Computed values

Ba3Nb6O26Si4 (space group P31m)
functional: DFT (r2SCAN)
calculated density: 4.51 g/cm^3
energy relative to the most stable decomposition products: -17 meV atom⁻¹
cohesive energy of the solid: 6.63 eV/atom

Fe2Ga(01-11) (space group P-3m1)
functional: RPBE
RPBE molecular adsorption energy of H2: -0.12 eV

Fe2MoN3 (space group P63/mmc)
functional: DFT (r2SCAN)
heat of formation: -0.2 eV/atom

N4Sc5Zr(012) (space group F222)
functional: r2SCAN+rVV10
E_surf: 1.9 J/m2

CsBa4Ge3 (space group I4/mcm)
functional: r2SCAN+rVV10
heat of formation: -0.5 eV/atom

AgPdF4 (space group C2/m), (100) surface
functional: DFT (r2SCAN)
E_surf: 0.2 J/m2

Co2ScZn (space group Fm-3m)
functional: DFT (r2SCAN)
mean atomic volume: 13 Å^3/atom

Sr2TeSe5 (space group Cmm2)
functional: DFT (r2SCAN)
mean atomic volume: 27 Å^3/atom

Co6Ir2Mn (space group P-31m)
functional: DFT (r2SCAN)
mean atomic volume: 12 Å^3/atom

ordered K0.75Na0.25Ir2ZnGe2 (space group P4mm)
functional: a learned potential, on slabs that it relaxed and DFT didn't
⟨γ⟩_Wulff (MLIP-relaxed slabs, not DFT-relaxed): 0.38 J/m2
area fraction of the dominant facet family in the Wulff shape (MLIP-relaxed slabs, no DFT relaxation): 78 %
Wulff shape flatness (MLIP-relaxed slabs, no DFT relaxation): 7.83
Wulff shape elongation (MLIP-relaxed slabs, no DFT relaxation): 1
sphericity Ψ of the Wulff construction from slabs optimized with a machine-learned interatomic potential and not with DFT: 0.50

Ba2H6Ru(551) (space group Fm-3m)
functional: r2SCAN+rVV10
E_surf: 0.7 J/m2

ordered TlIn0.5Ga0.5Te2(110) (space group I-42m)
functional: r2SCAN+rVV10
remark: may be polar
E_surf: 0.6 J/m2

Mn2Si2O5(TeO3) (space group Cm)
functional: r2SCAN+U
maximum local moment m_max: 4.08 μ_B
magnetisation μ_0M: 0.00 T
E(lowest non-FM order) − E(FM): -51 meV per magnetic atom

Sr2AuO2Cl (space group R-3m), (0001) surface
functional: DFT (r2SCAN)
VBM depth below vacuum: 6.2 eV

C15LiNb12S6Ti6 (space group P-31m)
functional: DFT (r2SCAN)
modulus of rigidity: 81 GPa
elastic modulus: 197 GPa

TaNi2Ru (space group Cmcm)
functional: DFT-PBEsol
bulk elastic modulus: 266 GPa